First-principles data

Task: estimate the optB88-vdW result for fluorite-type PtSn2 (biaxially strained by -2.4% in the (110) plane) (remark: without LO-TO splitting).
Answer: highest-frequency Γ mode without LO–TO splitting 142 cm^-1

Task: estimate the r2SCAN+D3(BJ) result for Sb4Te3 in R-3m (under 1.5 GPa pressure) (remark: without LO-TO splitting).
Answer: highest-frequency Γ mode without LO–TO splitting 179 cm^-1

Q: What does HISS give for HfZr2Au in P4/mmm (remark: without LO-TO splitting)?
A: The highest-frequency Γ mode without LO–TO splitting is 177 cm^-1.

Task: estimate the PET-OMAD-S (machine-learned potential) result for NbV3C4 in Pm-3m (remark: without LO-TO splitting).
Answer: highest-frequency Γ mode without LO–TO splitting 740 cm^-1

Task: estimate the PBEsol result for Ti3MoC3N in Amm2 (remark: without LO-TO splitting).
Answer: highest-frequency Γ mode without LO–TO splitting 739 cm^-1

Q: What does r2SCAN give for dizirconium silicide in I4/mcm (remark: without LO-TO splitting)?
A: The highest-frequency Γ mode without LO–TO splitting is 338 cm^-1.

Q: What does r2SCAN give for CoPt8 in I4/mmm (remark: without LO-TO splitting)?
A: The highest-frequency Γ mode without LO–TO splitting is 187 cm^-1.

Q: What does PBEsol give for V3C2N in Immm (biaxially strained by +1% in the (001) plane) (remark: without LO-TO splitting)?
A: The highest-frequency Γ mode without LO–TO splitting is 692 cm^-1.